DFT results

Formula & Symmetry & Case & Theory & Remark & Surface energy per unit area [J m-2] \\
\hline
MnAu3 & I4/mmm & (100) surface, 8.0 Å film & BEEF-vdW & doubtful: it includes the strain energy of another functional's geometry & 0.97 \\
ordered Hf$_{0.5}$Zr$_{0.5}$NbN$_{2}$(11$\bar{2}$0) & #156 & film 4.6 angstroms in thickness & PBEsol & - & 2.67 \\
CsMgBr3 (10-10) & P63/mmc, no. 194 & 6.5 Å film & MS-PBEl & - & 0.07 \\
ScInZnSe$_{3}$(010) & #11 & film 3.9 angstroms in thickness & r2SCAN & - & 0.35 \\
YRhNiB$_{2}$C(100) & #119 & film 3.6 angstroms in thickness & TM & doubtful: it includes the strain energy of another functional's geometry & 2.50 \\
IrPd$_{2}$Sn$_{4}$(10$\bar{1}$1) & #166 & film 10.8 angstroms in thickness & rev-vdW-DF2 & doubtful: it includes the strain energy of another functional's geometry & 0.98 \\
Pt$_{2}$AuZn$_{6}$(001) & #12 & film 15.7 angstroms in thickness & r2SCAN+SOC & doubtful: it includes the strain energy of another functional's geometry & 1.13 \\
YZn$_{2}$Ge$_{2}$(001) & #63 & film 6.0 angstroms in thickness & HISS & doubtful: it includes the strain energy of another functional's geometry & 1.22 \\